DFT results

* V_O near the a-SiO2/a-InGaZnO4 interface, model 2, 1.8 Å into the amorphous SiO2 from interface 1, total charge 0, reaction: Si-Si + HCl → Si-Cl + H-Si: r2SCAN+rVV10 (remark: one path at one site in one model; may include a change elsewhere in the stack; not checked against measurements) activation barrier in the forward direction 0.34 eV, E_TS − E_FS 3.58 eV, ΔE_rxn -3.24 eV
* Ge dangling bond backed by two Si and one Ge near the interface of SiO2 on relaxed Si0.75Ge0.25(001), 1.4 Å into the Si0.75Ge0.25 from interface 1, total charge 0, reaction: Ge• + H2 → Ge-H + H: HISS (remark: one path at one site in one model; the released atom ends up bonded, not free; an end point may not be fully relaxed; the reactants have a lower arrangement; the same calculation in HSE06 missed its lab check) activation barrier in the forward direction 1.32 eV, ΔE_rxn 0.40 eV
* non-defect O atom near the interface of a-In3GaZn2O8 with an a-HfO2 overlayer, 3.9 Å into the amorphous In3GaZn2O8 from interface 2, total charge +1, reaction: O-H → H on another O, sought towards the channel's middle: DFT-HSE06 (remark: one path at one site in one model; not checked against measurements) activation barrier in the forward direction 0.22 eV
* regular Si-O bond near the interface of SiO2 on the polar faces of GaN, 1.3 Å into the amorphous SiO2 from interface 1, the Ga face, (0001), of GaN against SiO2, total charge 0, reaction: Si-O + HF → Si-F + H-O: r2SCAN+rVV10 (remark: one path at one site in one model; not checked against measurements) activation barrier in the forward direction 1.98 eV, E_TS − E_FS 2.28 eV, ΔE_rxn -0.30 eV